* HfSeTe (space group P3̄m1, No. 164), nanosheet, 1 monolayer: PBE+D3(BJ) N(E) within ~0.2 eV of EF 0.222 states/eV per atom
* NiFe, (101) film, about 10 Å thick ({111} on the underlying cubic axes): DFT (r2SCAN) N(E) within ~0.2 eV of EF 0.681 states/eV per atom, near-EF spin polarization -59.55 %, largest local magnetic moment (spin contribution) 3.068 Bohr magnetons
* CoFe (space group Cmmm): DFT (LDA) N(E) within ~0.2 eV of EF 0.989 states/eV per atom, average electron speed at the Fermi level 3.317 10⁵ m/s, near-EF spin polarization -65.89 %, largest local magnetic moment (spin contribution) 2.583 Bohr magnetons [experimental value: CoFe (Pm-3m): ordered moment = 2.9 μB (for Fe, ordered alloy, neutron diffraction and magnetometer)]
* NiRuGe₂ (space group P4/mmm, No. 123), (110) surface, 4.3 Å thin film: DFT-PBEsol N(E) within ~0.2 eV of EF 0.634 states/eV per atom
* Ti2HfCN2 (space group Immm), (010) surface, 8.9 Å film: DFT-PBE N(E) within ~0.2 eV of EF 0.322 states/eV per atom
* Ag₂Y (space group I4/mmm, No. 139), (100) surface, 5.4 Å thin film: PW91 N(E) within ~0.2 eV of EF 0.822 states/eV per atom
* Ag₃Zn (space group P6₃/mmc, No. 194), (0001) surface, 4.6 Å thin film: DFT (LDA) (remark: doubtful) N(E) within ~0.2 eV of EF 0.401 states/eV per atom
* Cu₂Co₃ (space group Immm, No. 71), (001) surface, 6.3 Å thin film: DFT-PBE N(E) within ~0.2 eV of EF 0.941 states/eV per atom, near-EF spin polarization -68.29 %, largest local magnetic moment (spin contribution) 1.722 Bohr magnetons
* NbTaAsP (space group Imm2, No. 44), (010) surface, 5.2 Å thin film: DFT-PBE N(E) within ~0.2 eV of EF 0.983 states/eV per atom
* CuNi (space group P6̄m2, No. 187), (112̄0) surface, 8.6 Å thin film: DFT-PBEsol N(E) within ~0.2 eV of EF 1.091 states/eV per atom, largest local magnetic moment (spin contribution) 0.483 Bohr magnetons
* Pt2GeSi (space group Pmn21), (100) surface, 5.5 Å film: DFT-PBEsol N(E) within ~0.2 eV of EF 0.436 states/eV per atom
* L1₀-ordered AgAu, (110) surface, 4.1 Å thin film: DFT-PBEsol N(E) within ~0.2 eV of EF 0.327 states/eV per atom